Simulation summary

Calculations on cubic Hf₃NbN₄ (Pm3̄m) with r2SCAN yield a modulus of rigidity (G) of 160 GPa and a modulus of elasticity of 405 GPa.
Calculations on orthorhombic IrGeP (Pmn2₁) with r2SCAN yield a net magnetization of 0.00 μB/atom.
Calculations on pyrochlore Bi₂Pt₂O₇ with r2SCAN yield a modulus of rigidity (G) of 83 GPa and a modulus of elasticity of 218 GPa.
With r2SCAN, we obtain for hexagonal YZr₃B₈ (P6/mmm) a ΔEf of -0.97 eV atom⁻¹.
Calculations on monoclinic BaZnF₄(100) surface (P2₁/c) with r2SCAN yield an IP of 8.05 eV.
Calculations on cubic SrNiH₃ (Pm3̄m) with r2SCAN yield a density of 5.07 g/cc, a formation energy with respect to competing phases of 27 meV per atom, a cohesion energy of 3.14 eV atom⁻¹ and an electronic DOS g(EF) of 0.18 per eV per atom.
With r2SCAN, we obtain for ScZr2C3 (P-3m1) a modulus of rigidity (G) of 136 GPa and a modulus of elasticity of 333 GPa.
Calculations on cubic Ru₂SiO₄ (Fd3̄m) with r2SCANh yield a static relative permittivity of 11.8.
With r2SCAN, we obtain for PdCl2 (Pnnm) a density of 3.77 g/cc, a formation energy with respect to competing phases of 38 meV per atom and a cohesion energy of 2.86 eV atom⁻¹. Experiment gives PdCl2 (Pnnm) a density of 4 g/cm³ (orthorhombic, 291 K). Experiment gives PdCl2 (phase not stated) a cohesive energy of 2.83 eV per atom (heats of formation).
Calculations on orthorhombic CsCdAlAs₂(110) surface (Pnma) with r2SCAN+rVV10 yield a γ_surf of 0.60 J/m2.
With r2SCAN, we obtain for Al3BC (Pnma) a cell volume per atom of 12.1 Å^3/atom.
With r2SCAN's bands fitted to HSE06's (with spin-orbit coupling), we obtain for rhombohedral ZrBr₂ (R3̄m) (temperature: 600, bands: hse06, carriers: electrons, doping: 19) an E_CBM − E_VBM of the bands used (HSE06+SOC) of 1.07 eV.
Calculations on monoclinic KNaAl₂Sb₈(001) surface (P2₁/m) with r2SCAN+rVV10 yield an IP of 4.35 eV.
Calculations on triclinic BaSi₇P₁₀ (P1) with r2SCAN yield a r2SCAN bandgap divided by the mean electron effective mass of 2.6 eV/mₑ.
With r2SCAN, we obtain for tetragonal AgCu₂PSe₄ (I4̄2m) (temperature: 300) a lattice thermal conductivity κL in the c direction at room temperature from the phonon BTE with the r2SCAN functional of 0.50 W/(m·K).
Calculations on ZnSnP2 (Pmc21) with G0W0 with spin-orbit coupling yield a computed band gap Eg of 1.46 eV. Experiment gives ZnSnP2 (chalcopyrite, I-42d) a band gap of 1.45 eV.
With r2SCAN, we obtain for tetragonal CaMgAu₄O₈ (I4̄) a cell volume per atom of 12.3 Å^3/atom.
Calculations on tetragonal Rb₂ZrAs₂ (P4₂/mcm) with r2SCAN+rVV10 yield a static relative permittivity of 12.7.
With r2SCAN, we obtain for Heusler Ru₂TaGa(100) surface a work function of 3.56 eV.
With Eliashberg theory (on r2SCAN's linear response, with PBEsol's spin-orbit correction), we obtain for rhombohedral AgSb₃ (R3̄m) a r2SCAN superconducting coherence length in the clean limit, including any spin-orbit correction of 120 nm, an electron–phonon coupling constant times mean square phonon energy (r2SCAN, including any spin–orbit correction) of 84 meV² and an Allen–Dynes logarithmic average frequency of 7.6 meV.
With an optimally tuned hybrid (PBE-based), we obtain for InAl2F7 (Pmc21) a tuned fraction of short-range exact exchange of 49.7 % and a second central moment of the Wannier function used in the tuning procedure of 4.77 Å².
With r2SCAN with independent particles and HSE06's gap, we obtain for trigonal GaGe₂AsH₂Cl₂ (P3m1) a variation of the optical absorption onset with polarisation of 2.89 eV, a high-frequency dielectric constant ε∞ in the independent-particle approximation of 5.98, a theoretical maximum solar cell efficiency for a film 500 nm thick of 30.0 % and an abs. coeff. (589 nm) of 6.50 per μm.
With r2SCAN+rVV10, we obtain for tetragonal ZrNbRu₄InSn (P4/mmm) a modulus of rigidity (G) of 117 GPa and a modulus of elasticity of 299 GPa.
Calculations on Cs3Cu5O4 (C2/m) with r2SCAN+U yield a density of 4.34 g/cc.